r²SCAN gives an O atom (bonded to 2 In and 1 Ga at 1.84 to 2.21 Å) in amorphous InGaZnO4 (cooled at 270 K/ps) (defect-free, quenched sample 2) (remark: such values missed their lab check; a learned potential made the glass) a ¹⁷O quadrupole coupling C_Q (eQV_zz/h) of 3.29 MHz and a quadrupolar asymmetry of 0.57.